Calculated properties

crystal & system & method & remark & result \\
\hline
Cu atom replacing Si at the coincident-lattice interface between orthorhombic Pnma NiSi(010) and TaN(0001) of WC structure type with Ta termination & substituting on the most open Si site, one solute atom per 1.42 nm², matched at 5:19 surface cells, rotated by 7.4°, TaN strained by 3.5% and -3% & DFT-r2SCAN & not checked against measurements; an idealized interface, with no sites tried inside the TaN & solute segregation energy, referenced to a substitutional site in bulk NiSi (negative values favour segregation) -0.86 eV \\
aqueous conversion of [Fe(C10H12N2O8)]²⁻ (octahedral, quintet, ligand bound by 2 amine N and 4 carboxyl O) to [Fe(C10H12N2O8)(H2O)]²⁻ (pentagonal bipyramidal, quintet, ligand bound by 2 amine N and 4 carboxyl O) & balanced by liquid water; ligand, in any protonation state: ethylenediaminetetraacetate & ωB97M-V/SMD//B3LYP-D4 with 12 explicit outer waters and a learned potential's vibrations & not checked against measurements; unsure by about 10 kJ/mol & standard Gibbs free energy change at 25 °C 5.0 kJ/mol \\